First-principles data

V7Ru (Im-3m) | WC | electronic density of states near the Fermi level (within about 0.2 eV) 1.405 states/eV per atom